Relaxed structures from a DFT study of these cases:
- atomic O on the Ni/Si-terminated NiSi(010) surface; axes b < a < c, 1.7 O atoms/nm²
- subsurface interstitial O under the Ni/Si-terminated NiSi(010) surface; axes b < a < c, 1.7 O atoms/nm²
- inward diffusion of O at the Ni/Si-terminated NiSi(010) surface; axes b < a < c, 1.7 O atoms/nm²
- outward diffusion of O at the Ni/Si-terminated NiSi(010) surface; axes b < a < c, 1.7 O atoms/nm²
- the transition state for diffusion of O into the Ni/Si-terminated NiSi(010) surface; axes b < a < c, 1.7 O atoms/nm²

They can include metastable forms, forms that only their symmetry keeps from distorting, and reference structures, such as a clean host or a free molecule. Many lattices were held, and may come from another functional. Learned potentials proposed many of the starting structures, and made any amorphous part.

A slab (28 Ni, 1 O and 28 Si atoms), relaxed in rev-vdW-DF2 with the first 16 atoms held:
57
Lattice="7.6088 0 0 -0.6272 7.5829 0 0 0 23.6" pbc="T T F"
Ni 6.301 1.15 5.5
Ni 0.941 2.583 5.5
Si 3.208 2.787 5.5
Si 6.317 3.427 5.5
Ni 2.183 4.942 5.5
Ni 4.431 6.374 5.5
Si 6.699 6.578 5.5
Si 2.199 7.218 5.5
Si 4.782 0.365 7.181
Si 0.283 1.005 7.181
Ni 2.55 1.209 7.181
Ni 4.799 2.641 7.181
Si 0.664 4.156 7.181
Si 3.774 4.796 7.181
Ni 6.041 5 7.181
Ni 0.681 6.433 7.181
Ni 6.282 1.142 8.849
Si 3.207 2.805 8.845
Si 6.331 3.422 8.841
Si 2.204 7.164 8.801
Ni 0.926 2.593 8.891
Ni 2.174 4.922 8.892
Ni 4.431 6.349 8.865
Si 6.697 6.568 8.856
Ni 2.555 1.15 10.329
Si 4.757 0.368 10.512
Si 0.25 0.976 10.5
Ni 4.816 2.663 10.534
Ni 6.049 4.994 10.544
Si 0.683 4.162 10.58
Si 3.774 4.808 10.568
Ni 0.676 6.45 10.599
Ni 6.268 1.155 12.196
Ni 0.878 2.548 12.2
Si 6.607 6.553 12.221
Si 6.335 3.445 12.28
Ni 2.242 4.877 12.283
Ni 4.321 6.481 12.291
Si 2.131 7.285 12.308
Si 3.487 2.867 12.382
O 2.564 1.44 12.628
Ni 0.61 6.381 13.767
Si 5.01 0.484 14.017
Si 0.219 0.915 13.953
Si 0.774 4.045 13.963
Si 3.879 4.908 13.995
Ni 4.952 2.79 14.125
Ni 6.174 4.962 14.051
Ni 2.143 5.164 15.406
Ni 1.201 2.282 15.493
Ni 4.408 6.492 15.567
Si 1.439 7.455 15.623
Ni 6.404 1.093 15.715
Si 6.728 3.36 15.73
Si 6.716 6.53 15.743
Ni 3.808 1.162 15.802
Si 3.267 3.276 15.776

A slab (28 Ni, 1 O and 28 Si atoms), relaxed in rev-vdW-DF2 with the first 16 atoms held:
57
Lattice="7.6088 0 0 -0.6272 7.5829 0 0 0 23.6" pbc="T T F"
Ni 6.301 1.15 5.5
Ni 0.941 2.583 5.5
Si 3.208 2.787 5.5
Si 6.317 3.427 5.5
Ni 2.183 4.942 5.5
Ni 4.431 6.374 5.5
Si 6.699 6.578 5.5
Si 2.199 7.218 5.5
Si 4.782 0.365 7.181
Si 0.283 1.005 7.181
Ni 2.55 1.209 7.181
Ni 4.799 2.641 7.181
Si 0.664 4.156 7.181
Si 3.774 4.796 7.181
Ni 6.041 5 7.181
Ni 0.681 6.433 7.181
Si 3.199 2.79 8.846
Si 6.327 3.436 8.849
Si 2.218 7.157 8.788
Ni 6.281 1.144 8.855
Ni 0.917 2.587 8.901
Ni 2.171 4.92 8.882
Ni 4.44 6.351 8.871
Si 6.702 6.576 8.859
Ni 2.579 1.105 10.32
Si 4.797 0.36 10.545
Si 0.226 0.989 10.53
Ni 4.825 2.662 10.522
Si 3.766 4.809 10.544
Si 0.65 4.185 10.557
Ni 6.048 5.021 10.568
Ni 0.675 6.47 10.605
Ni 0.768 2.626 12.201
Ni 6.269 1.128 12.301
Si 3.48 2.955 12.318
Si 6.276 3.431 12.279
Ni 2.198 4.893 12.262
Ni 4.385 6.405 12.271
Si 6.685 6.598 12.296
Si 2.183 7.25 12.33
O 2.478 1.577 12.399
Ni 6.053 5.002 13.948
Si 0.657 4.155 13.958
Si 3.767 4.814 14.034
Ni 0.677 6.444 13.958
Si 4.855 0.309 14.098
Si 0.264 0.985 14.082
Ni 4.843 2.648 14.106
Ni 2.638 1.003 14.425
Ni 0.919 2.581 15.538
Ni 2.131 4.848 15.58
Ni 4.482 6.251 15.644
Ni 6.31 1.09 15.657
Si 3.181 2.841 15.698
Si 6.436 3.45 15.674
Si 6.736 6.569 15.709
Si 2.339 7.03 15.892
